SCAN+rVV10 gives the (101) surface of Zr4AuGe (space group P4/mcc) (6.3 Å film) a density of states within about 0.2 eV of the Fermi level of 1.191 states/eV per atom.